First-principles data

Ca-Ir-Zn compound CaIrZn2 (space group Cmcm), (100) face, top layer CaIrZn2, then CaIrZn2 / r2SCAN meta-GGA / γ_surf: 1.21 J/m2
Al2Ca4Si2O11 (space group C2), (100) face, top layer a half-occupied layer of O, then Ca / r2SCAN meta-GGA / γ_surf: 1.45 J/m2
Cr2XeF10 (space group P-1), (100) face, top layer F, then XeF / r2SCAN+U+rVV10 / γ_surf: 0.14 J/m2
Bi2Si2O7 (space group C2/m), (110) face, top layer O, then O and Bi / r2SCAN meta-GGA / γ_surf: 0.67 J/m2